DFT results

ordered Mg0.125Zn0.875Se (F-43m, No. 216), As_i, an ordered alloy, with the pure elements as reservoirs by rev-vdW-DF2 with HSE06 band edges (remark: a lower state may be missing; not checked against measurements) => formation energy with Fermi level in mid gap 3.14 eV, most stable charge with Fermi level in mid gap 1 e
ordered ZnSe0.25S0.75 (P-43m, No. 215), Ir_Zn, an ordered alloy, with the pure elements as reservoirs by r2SCAN with HSE06 band edges (remark: not checked against measurements) => formation energy with Fermi level in mid gap 3.62 eV, most stable charge with Fermi level in mid gap 0.00 e
rhombohedral LaAlO3 (R-3c, No. 167), Nb_Al, with the pure elements as reservoirs by HSE06 (remark: a hybrid suits this metal reservoir poorly; not checked against measurements) => formation energy with Fermi level in mid gap 0.95 eV, most stable charge with Fermi level in mid gap 2 e, formation energy with Fermi level at valence band top (charge +2) -4.53 eV, formation energy with Fermi level at valence band top (charge +1) -0.59 eV, formation energy with Fermi level at valence band top (charge 0) 3.90 eV, formation energy with Fermi level at valence band top (charge -1) 8.95 eV
ordered Ga0.75Al0.25P (P-43m, No. 215), Ni_Ga, an ordered alloy, with the pure elements as reservoirs by r2SCAN with HSE06 band edges (remark: not checked against measurements) => formation energy with Fermi level in mid gap 1.57 eV, most stable charge with Fermi level in mid gap -1 e
zinc-blende GaSb (F-43m), Pt on Ga's site, with the pure elements as reservoirs by rev-vdW-DF2 with HSE06 band edges (remark: an unsure finite-size correction; not checked against measurements) => formation energy with Fermi level in mid gap 0.84 eV, most stable charge with Fermi level in mid gap -1 e
wurtzite BeO (P6_3mc, No. 186), Cr_i, with the pure elements as reservoirs by rev-vdW-DF2 with HSE06 band edges (remark: a lower state may be missing; an unsure finite-size correction; not checked against measurements) => formation energy with Fermi level in mid gap 10.11 eV, most stable charge with Fermi level in mid gap 2 e
orthorhombic PbZrO3, Be_Zr, with the pure elements as reservoirs by HSE06 (remark: a hybrid suits this metal reservoir poorly; not checked against measurements) => formation energy with Fermi level in mid gap 4.84 eV, most stable charge with Fermi level in mid gap -2 e, formation energy with Fermi level at valence band top (charge 0) 7.57 eV, formation energy with Fermi level at valence band top (charge -2) 8.77 eV
Pb2ZrTiO6 (R3m), Fe on Pb's site, on the 3a site with 9 O neighbours at a mean 2.77 Å, with the pure elements as reservoirs by r2SCAN with HSE06 band edges (remark: a lower state may be missing; not checked against measurements) => formation energy with Fermi level in mid gap 0.74 eV, most stable charge with Fermi level in mid gap 1 e
fluorite CeO2, Gd_Ce, with the pure elements as reservoirs by HSE06 (remark: a hybrid suits this metal reservoir poorly; the guest's 4f shell is frozen; not checked against measurements) => formation energy with Fermi level in mid gap 2.05 eV, most stable charge with Fermi level in mid gap -1 e, formation energy with Fermi level at valence band top (charge +3) 0.37 eV, formation energy with Fermi level at valence band top (charge +2) 0.68 eV, formation energy with Fermi level at valence band top (charge +1) 1.69 eV, formation energy with Fermi level at valence band top (charge -1) 3.87 eV
CdI2-type HfS2, Co_i, with the pure elements as reservoirs by rev-vdW-DF2 with HSE06 band edges (remark: a lower state may be missing; not checked against measurements) => formation energy with Fermi level in mid gap 0.17 eV, most stable charge with Fermi level in mid gap 1 e
ordered GeSe0.75S0.25 (P-1, No. 2), Pd_i, an ordered alloy, with the pure elements as reservoirs by HSE06 (remark: a lower state may be missing; a hybrid suits this metal reservoir poorly; not checked against measurements) => formation energy with Fermi level in mid gap 0.08 eV, most stable charge with Fermi level in mid gap 0.00 e, formation energy with Fermi level at valence band top (charge +2) -0.47 eV, formation energy with Fermi level at valence band top (charge +1) -0.24 eV, formation energy with Fermi level at valence band top (charge 0) 0.08 eV
inverse spinel Zn2SnO4 (P4_122, No. 91), Ar_i, with the pure elements as reservoirs by HSE06 (remark: a lower state may be missing; the guest may have taken a host atom's site; not checked against measurements) => formation energy with Fermi level in mid gap 6.01 eV, most stable charge with Fermi level in mid gap 2 e, formation energy with Fermi level at valence band top (charge +2) 2.70 eV